Simulation summary

* 1st intermediate of aq. Si-N cleavage by H3PO4 (Si(NH2)3-N(CH3)SiH3, cluster model for SiCN), 3 further explicit waters, etchant at 1 mol/L, associative path; at this point: adduct: B3LYP-D4/C-PCM Si-N bond distance (bond to the leaving group) 1.734 Å, new-bond length d(Si–O) 1.666 Å, angle of the new bond relative to the bond to the leaving group 113 deg
* InP (F-43m) with Se on 6.25% of the P sites (1.2×10²¹ cm⁻³), periodic array of neutral dopants, at the undoped r2SCAN+rVV10 lattice, no spin-orbit coupling: TASK on r²SCAN geometries (remark: not checked against measurements) electron–dopant scattering potential (rms matrix element × cell volume) for states 1.07 Å⁻¹ apart and 0.81 eV from the band edge 45 eV Å³
* triclinic ZrHfO4 (P-1, no. 2), hafnium-site gold (Au_Hf), ordered alloy: G₀W₀@r²SCAN + r²SCAN relaxation energies (remark: spin-orbit coupling matters here, and is left out; less sure for a partly filled d or f shell; a charge may not be stable; the host's gap may be too narrow; not converged with the cell's size; not checked against measurements) (−1/−2) charge transition level above the VBM 3.26 eV, (−2/−3) charge transition level above the VBM 3.30 eV
* rhombohedral GaInZnO4 (R3m, no. 160), indium-site niobium (Nb_In): HSE06 (remark: less sure for a partly filled d or f shell; the host's gap may be too narrow) (+2/+1) charge transition level above the VBM 2.82 eV, (+2/+1) charge transition level below the CBM 0.22 eV